DFT-PBEsol run on tetragonal Cu8O3S (space group P-42m) finished: computed widest gap near the Fermi level = 0.682 eV, computed gap between filled and empty levels = 0.682 eV
DFT-r2SCAN run on cubic ordered Zn0.75Cd0.25O (space group Pm-3m) finished: elastic Debye temperature = 459.2 K
DFT-PBE run on AuCuSn8 (space group C222), (010) surface, 5.9 Å film (remark: doubtful) finished: density of states within about 0.2 eV of the Fermi level = 0.440 states/eV per atom
DFT-r2SCAN run on tetragonal ordered Mg0.5Cd0.5O (space group P4/mmm) finished: computed band gap = 1.01 eV
SevenNet-0 (machine-learned potential) run on orthorhombic Cu2SeSO8 (space group Amm2) finished: highest zone-centre vibration of the computed cell = 955.7 cm⁻¹
DFT-PBEsol run on HfN (space group P63/mmc) (remark: doubtful) finished: mean Fermi velocity = 5.330 10⁵ m/s
DFT (LDA) run on orthorhombic PdPtSi2 (space group Pmc2_1), (010) facet, 12.2-Å-thick slab (remark: doubtful: it includes the strain energy of another functional's geometry) finished: surface energy = 2.37 J/m²
r2SCAN+D3(BJ)-ATM run on ordered Sc2Se0.5S2.5, neutral vacancy on the S sublattice (site 3 of 5) in a sheet, 30-site supercell (remark: doubtful) finished: ionization potential = 5.13 eV
rev-vdW-DF2 run on Ta2WNb2MoC3N3 (space group Cm) finished: volume = 10.5 Å³ per atom
DFT-PBE run on Zn3InAlO6 (space group R3m) finished: computed widest gap near the Fermi level = 1.406 eV, computed gap between filled and empty levels = 1.406 eV
DFT (LDA) run on rhombohedral PbSi7 (space group R3m), (11-20) facet, 3.9-Å-thick slab (remark: doubtful: it includes the strain energy of another functional's geometry) finished: surface energy = 1.06 J/m²
PBE+rVV10L run on monoclinic aluminum chloride (space group C2/m), sheet, layer count 3 finished: ionization potential = 7.77 eV